DFT results

the MoO₂(HPO₄)(H₂PO₄)(OH)(H₂O)²⁻ ion in water solution (octahedral, singlet, ligand bound by 2 phosphoryl O, protonated at phosphoryl O ×3; ligand, in any protonation state: phosphate) was studied in B3LYP-D4/C-PCM with 12 explicit outer waters, where its mean length of the Mo–O bonds to the ligand's phosphoryl donors equals 2.091 Å, its average Mo–O(oxo) bond length equals 1.703 Å, its mean molybdenum–oxygen distance for coordinated OH⁻ equals 1.966 Å, its mean molybdenum–oxygen distance for inner-sphere water ligands equals 2.400 Å, its count of donated hydrogen bonds to outer-sphere water equals 3 and its number of H-bonds accepted from outer-shell waters equals 11.